Calculated properties

Q: What does HISS give for a FeSi$_2$(110) slab (No. 123) (d$_{slab}$ = 7.6 Å) (remark: doubtful: it includes the strain energy of another functional's geometry)?
A: The surface energy γ is 2.42 J/m2.

Task: estimate the HSE06 result for a Mg$_2$ScSn$_3$(100) slab (No. 65) (d$_{slab}$ = 9.0 Å) (remark: doubtful: it includes the strain energy of another functional's geometry).
Answer: surface energy γ 0.69 J/m2

Q: What does PBEsol give for a LaNi$_2$Zn$_5$(010) slab (No. 71) (d$_{slab}$ = 7.2 Å)?
A: The surface energy γ is 1.32 J/m2.

Q: What does PBEsol give for the (010) surface of TlCdBr3 (Pnma) (4.1 Å film)?
A: The surface energy γ is 0.10 J/m2.

Q: What does PET-OMat-S (machine-learned potential) give for the (110) surface of PuRu (Pm-3m) (14.1 Å film)?
A: The surface energy γ is 1.00 J/m2.

Task: estimate the MACE-MPA-0 (machine-learned potential) result for a Nb$_6$WPd(100) slab (No. 139) (d$_{slab}$ = 6.9 Å).
Answer: surface energy γ 2.11 J/m2

Q: What does r²SCAN give for the (100) surface of MnPdNiGa (I-4m2) (3.8 Å film)?
A: The surface energy γ is 1.52 J/m2.

Task: estimate the BEEF-vdW result for a La$_3$PAs$_2$(001) slab (No. 71) (d$_{slab}$ = 12.9 Å) (remark: doubtful: it includes the strain energy of another functional's geometry).
Answer: surface energy γ 1.12 J/m2

Q: What does optB88-vdW give for a CaYPt$_2$(010) slab (No. 38) (d$_{slab}$ = 9.6 Å) (remark: doubtful: it includes the strain energy of another functional's geometry)?
A: The surface energy γ is 1.50 J/m2.

Task: estimate the r²SCAN result for a Li$_2$UN$_2$(11$\bar{2}$0) slab (No. 164) (d$_{slab}$ = 8.6 Å) (remark: doubtful: it includes the strain energy of another functional's geometry).
Answer: surface energy γ 1.15 J/m2

Q: What does SevenNet-l3i5 (machine-learned potential) give for a V$_4$AlC$_2$P(11$\bar{2}$0) slab (No. 187) (d$_{slab}$ = 5.9 Å)?
A: The surface energy γ is 2.51 J/m2.

Task: estimate the rev-vdW-DF2 result for a Ti$_4$Ru$_5$Ge(110) slab (No. 123) (d$_{slab}$ = 8.6 Å) (remark: doubtful: it includes the strain energy of another functional's geometry).
Answer: surface energy γ 2.46 J/m2

Q: What does PBEsol give for a ScZrGa$_4$(010) slab (No. 44) (d$_{slab}$ = 6.6 Å)?
A: The surface energy γ is 1.67 J/m2.

Task: estimate the HSE06 result for an Ir$_3$Pt(11$\bar{2}$0) slab (No. 166) (d$_{slab}$ = 8.2 Å) (remark: doubtful: it includes the strain energy of another functional's geometry).
Answer: surface energy γ 2.89 J/m2

Task: estimate the PET-OMat-S (machine-learned potential) result for a Hf$_2$MnIr(110) slab (No. 123) (d$_{slab}$ = 9.0 Å).
Answer: surface energy γ 2.04 J/m2

Task: estimate the PET-OMat-S (machine-learned potential) result for a CdSiPAs(010) slab (No. 9) (d$_{slab}$ = 8.1 Å).
Answer: surface energy γ 0.57 J/m2

Task: estimate the r²SCAN result for the (010) surface of Fe2PtNi4 (Cm) (6.4 Å film).
Answer: surface energy γ 2.29 J/m2

Q: What does HSE06 give for the (0001) surface of Mg2PtSn (P63/mmc) (4.2 Å film) (remark: doubtful: it includes the strain energy of another functional's geometry)?
A: The surface energy γ is 0.98 J/m2.

Q: What does r²SCAN give for the (001) surface of SrGa2Al (Pnma) (5.7 Å film)?
A: The surface energy γ is 0.83 J/m2.

Q: What does HSE06 give for the (110) surface of ZrRuSb (F-43m) (19.9 Å film) (remark: doubtful: it includes the strain energy of another functional's geometry)?
A: The surface energy γ is 1.41 J/m2.

Q: What does SevenNet-l3i5 (machine-learned potential) give for a MnAu$_3$(0001) slab (No. 194) (d$_{slab}$ = 4.7 Å) (remark: not the ground state)?
A: The surface energy γ is 0.63 J/m2.

Task: estimate the HISS result for a Zr$_3$Ag$_5$(110) slab (No. 123) (d$_{slab}$ = 9.4 Å) (remark: doubtful: it includes the strain energy of another functional's geometry).
Answer: surface energy γ 1.30 J/m2

Task: estimate the r²SCAN result for an YTaN$_2$O(110) slab (No. 26) (d$_{slab}$ = 6.3 Å).
Answer: surface energy γ 1.44 J/m2

Task: estimate the r²SCAN result for a Nb$_5$WMn$_4$(101) slab (No. 123) (d$_{slab}$ = 12.0 Å).
Answer: surface energy γ 2.40 J/m2